First-principles data

Calculations on an H atom (neighbours Zn at 1.69 Å (which has 3 O), Zn at 1.70 Å (2 O); nearest O at 2.85 and 2.89 Å) at an O vacancy holding two H (charge 0; as two H on metals; the missing O was bonded to 1 Ga and 2 Zn; nearest metals Zn at 1.5 Å, Zn at 2.7 Å, Zn at 2.8 Å, Zn at 3.5 Å and Ga at 3.5 Å) in amorphous InGaZnO4 with r2SCAN (remark: such values missed their lab check, which had only other elements; a learned potential made the glass; the structure isn't a minimum in HSE06; includes a lasting rearrangement of the glass) yield a quadrupole coupling C_Q of ²H of 0.084 MHz and a field-gradient asymmetry η of 0.01.